Simulation summary

At the DFT-r2SCAN level, tetragonal SmPt₂Zn₂ (space group P4/mmm, no. 123) (+0.8% biaxial strain in the (110) plane) shows a calculated E$_{gap}$ of 0.0 eV. At the r2SCAN+SOC level, CdSnBi$_{2}$ (space group Fm-3m) shows a calculated E$_{gap}$ of 0.0 eV. At the DFT-HSE06 level, Zn$_{2}$LaBiO$_{6}$ (space group R-3) shows a calculated E$_{gap}$ of 3.5 eV. At the DFT-HSE06 level, FeCu$_{12}$In$_{3}$ (space group P4/mmm) (uniaxial [100] strain of +4.5%) shows a calculated E$_{gap}$ of 0.0 eV.